First-principles data

tetragonal Ru₅TaHf₄ in P4/mmm by r²SCAN -> mean Bader basin volume (Hf) 12.8 Å³, mean Bader basin volume (Ta) 13.8 Å³, mean Bader basin volume (Ru) 20.2 Å³
orthorhombic Pt₃Co₃Hf₂ in Pmmm by r²SCAN -> plasma frequency 3.46 eV, rms Fermi velocity 4.86 ×10⁵ m/s, resistivity times mean free path 23.0 ×10⁻¹⁶ Ω m², lowest plasma frequency 2.63 eV, highest plasma frequency 4.02 eV, resistivity times mean free path along best axis 16.3 ×10⁻¹⁶ Ω m²
triclinic Cu₄O₁₀Se₃ in P-1 by r²SCAN -> bulk over shear modulus 1.95, longitudinal sound speed 3.71 km/s, transverse sound speed 2.05 km/s, mean sound speed 2.28 km/s, Debye temperature 280 K, minimum lattice thermal conductivity 0.74 W/(m K)
orthorhombic Al₂InRhSc₃Ge₂ in Amm2 by r²SCAN -> mean interband ε2 from 800 to 2500 nm 17
K2AuTlO in P21/m by r2SCAN+rVV10 -> distance to the next valence band 1.13 eV
monoclinic PaCuTlS₄ in P2₁/m by r²SCAN -> unscreened plasma energy of free electrons 2.50 eV, least unscreened plasma energy over polarisations 0.06 eV, lowest plasmon 13.66 eV, interband onset 0.73 eV, sunlight absorbed by an opaque piece 64 %, daylight through a 10 nm film 41 %
rhombohedral CdHg₃Ca₄ in R-3m by r²SCAN -> plasma frequency 6.06 eV, rms Fermi velocity 8.28 ×10⁵ m/s, resistivity times mean free path 11.6 ×10⁻¹⁶ Ω m², lowest plasma frequency 5.99 eV, highest plasma frequency 6.09 eV, resistivity times mean free path along best axis 11.5 ×10⁻¹⁶ Ω m²
Cu8Zn2Al in C2/m by r²SCAN -> states at the Fermi level 0.27 per eV per atom
monoclinic Bi₄Sn₂Sr₃ in C2/c by r2SCAN+rVV10 -> states at the Fermi level 0.11 per eV per atom
orthorhombic ZrYS₃ in Pnma by r²SCAN -> bulk over shear modulus 2.03, longitudinal sound speed 5.86 km/s, transverse sound speed 3.19 km/s, mean sound speed 3.56 km/s, Debye temperature 390 K, minimum lattice thermal conductivity 0.92 W/(m K)
AgMgIn4Se8 in R3m by r2SCAN+rVV10 -> shear modulus 9.9 GPa, Young's modulus 28.1 GPa, Poisson ratio 0.42, density 5.67 g/cm³, hydrostatic bulk modulus 61.5 GPa, universal anisotropy index 0.95
orthorhombic WAlO₄ in Cmmm by r2SCAN+U -> electrons per atom (filled shells, Al 3p) 0.6, band centre from the valence band top (filled shells, Al 3p) -5.68 eV, electrons per atom (filled shells, W 5d) 3.2, band centre from the valence band top (filled shells, W 5d) -4.85 eV, electrons per atom (filled shells, O 2p) 5.0, band centre from the valence band top (filled shells, O 2p) -4.27 eV
tetragonal AlAg₅Cl₈ in I-4m2 by r2SCAN+SOC -> r2SCAN gap with the coupling 2.17 eV
triclinic Ge₄SeS₃ in P-1 by r2SCAN+rVV10 shifted to the HSE06 gap -> refractive index at 589 nm (at 50° from a) 3.90, refractive index at 589 nm (at 43° from b) 3.98, refractive index at 589 nm (at 29° from c) 4.06
Y4PdPt3 in Pm by r²SCAN -> states at the Fermi level per eV per atom of its element (Y 4d) 0.75, states at the Fermi level per eV per atom of its element (Pd 4d) 0.096, states at the Fermi level per eV per atom of its element (Pt 5d) 0.11
V2Cl3F in C2/m by r2SCAN+U+rVV10 shifted to the HSE06 gap -> onset of direct absorption at 1 per μm 4.40 eV, computed onset above band gap 0.16 eV, onset of direct absorption at 10 per μm 5.56 eV, direct absorption at 589 nm 0.00 per μm, efficiency of an ideal solar cell 0.5 μm thick by direct absorption 0.0 %